formula  symmetry  case  theory  remark  result
cubic ScN  -  +0.8% biaxial strain parallel to (001)  LDA  -  density of states within about 0.2 eV of the Fermi level 0.030 states/eV per atom
PdAu  R-3m  +1.2% uniaxial strain along [1-100]  r²SCAN  doubtful: the average over energy may be far from the value at the Fermi level itself, and can even change the other way  density of states within about 0.2 eV of the Fermi level 0.591 states/eV per atom
Ca2TiRuO6  I4/m, #87  -  GGA-PBEsol  doubtful: the cells may be in different spin or electronic states, so their differences needn't come from the stated change  density of states within about 0.2 eV of the Fermi level 0.634 states/eV per atom
Ag5AuIn2  C222, #21  -  LAK  doubtful: the k-mesh, or the interpolation on it, may be too coarse  density of states within about 0.2 eV of the Fermi level 0.285 states/eV per atom
Li2BaGa2  I4/mmm  -  GGA-PBEsol  -  density of states within about 0.2 eV of the Fermi level 0.392 states/eV per atom
ordered GdGe0.5Si0.5  Amm2, #38  +1.6% equibiaxial strain in (001), other strain components zero  GGA-PBEsol  -  density of states within about 0.2 eV of the Fermi level 0.729 states/eV per atom; mean Fermi velocity 3.153 10⁵ m/s; spin polarisation near the Fermi level -26.25 %; largest spin moment on one atom 6.867 μB; energy relative to the unstrained cell 6.792 meV/atom; mean in-plane stress, positive in tension 3.166 GPa
Pt3TeSSe4  Cm  at 1 GPa  r²SCAN  -  density of states within about 0.2 eV of the Fermi level 0.156 states/eV per atom
ordered W0.5Mo0.5N  Pmm2, #25  -2.4% [001] uniaxial strain  GGA-PBEsol  -  density of states within about 0.2 eV of the Fermi level 0.501 states/eV per atom; mean Fermi velocity 5.661 10⁵ m/s; energy relative to the unstrained cell 10.16 meV/atom; uniaxial stress, positive in tension -13.46 GPa
CoPtCu2  P4mm, #99  -  RPBE  -  density of states within about 0.2 eV of the Fermi level 0.641 states/eV per atom; mean Fermi velocity 3.683 10⁵ m/s; spin polarisation near the Fermi level -40.82 %; largest spin moment on one atom 1.711 μB
Ca2TaSnO6  P4/mmm, #123  -  GGA-PBE  -  density of states within about 0.2 eV of the Fermi level 0.186 states/eV per atom
TiVCN  R3m  -  GGA-PBE  -  density of states within about 0.2 eV of the Fermi level 0.415 states/eV per atom; mean Fermi velocity 4.317 10⁵ m/s
WMo3  Cmmm  -4.5% uniaxial strain along [010], other dimensions held  r²SCAN  -  density of states within about 0.2 eV of the Fermi level 0.551 states/eV per atom; mean Fermi velocity 7.812 10⁵ m/s; uniaxial stress, positive in tension -22.30 GPa